First-principles data

C4H10Se (space group P1), on the lattice of C4H10S | LDA | electron effective mass 0.99 electron masses
BiCu2LaO2Se2 (space group Cmm2, orthorhombic) | r2SCAN | onset of strong absorption (10 per μm) 2.029 eV | reflectance at 589 nm 34.39 % | refractive index at 589 nm 3.724 | extinction coefficient at 589 nm 0.621 | refractive index at 193 nm 2.259 | extinction coefficient at 193 nm 2.262